DFT results

Q: What does r2SCAN meta-GGA give for Ag3F8Sn in C222?
A: The E_form is -1.82 eV/atom.

Q: What does r2SCAN meta-GGA give for BY4 in P2/m?
A: The E_form is -0.17 eV/atom.